Computed values

formula	system	theory	remark	result
amorphous Si3N4 with 4.3 NH2 and 4.3 NH per nm²	N atom (in C6H18HfN3; bonded to 2 C and Hf; N-C 1.45 Å, N-Hf 2.07 Å) of the adsorbed product of the step N-H* + Hf(NMe2)4 → N-Hf(NMe2)3* + HNMe2, coverage 0.86 per nm²	HSE06 ΔSCF on r2SCAN+rVV10 geometries	its lab check passed, but had no case like this; one small patch, and a learned potential made the glass; the surface is metastable, as it has a lower form; the product may have lower forms	N 1s BE (vs. E_vac of the adsorbate-free surface, one-point calibration to experiment) 401.89 eV; N 1s chemical shift referenced to the substrate's own N 1s line 0.82 eV
OH-terminated amorphous SiO₂ (4.1 OH nm⁻²)	N atom (in C11H24N3Zr; bonded to 2 C and Zr; N-C 1.44 Å, N-Zr 2.08 Å) of reacted ZrCp(NMe2)3 (turned into C11H24N3Zr (with H from the slab, on O)), surface coverage 0.69 nm⁻²	PBEsol ΔSCF on r2SCAN+rVV10 geometries	its lab check passed, but had no case like this; one small patch, and a learned potential made the glass; the surface is metastable, as it has a lower form; other products may be lower	N 1s BE (vs. E_vac of the adsorbate-free surface, one-point calibration to experiment) 402.50 eV